{"compound": "orthorhombic CsH3Mg", "method": "hybrid DFT (HSE06)", "computed VBM–CBM gap [eV]": 3.94}
{"compound": "Ir2NbGa", "space_group": "P4/mmm", "method": "DFT (r2SCAN)", "computed VBM–CBM gap [eV]": 0.00}
{"compound": "Ba2F11V2Y", "space_group": "P32, no. 145", "method": "r2SCAN+U", "computed VBM–CBM gap [eV]": 2.73}
{"compound": "GaNiRh3", "space_group": "Cmcm, no. 63", "method": "DFT (r2SCAN)", "computed VBM–CBM gap [eV]": 0.00}
{"compound": "La5NS4", "space_group": "R-3m, no. 166", "method": "hybrid DFT (HSE06)", "computed VBM–CBM gap [eV]": 0.00}
{"compound": "AcNpO6Rb2", "space_group": "Fm-3m, no. 225", "method": "hybrid DFT (HSE06)", "computed VBM–CBM gap [eV]": 3.01}
{"compound": "AgPRbS3", "space_group": "C2/m, no. 12", "method": "hybrid DFT (HSE06)", "computed VBM–CBM gap [eV]": 2.71}
{"compound": "CsN2NaO6", "space_group": "C2/c, no. 15", "method": "DFT (r2SCAN)", "computed VBM–CBM gap [eV]": 3.88}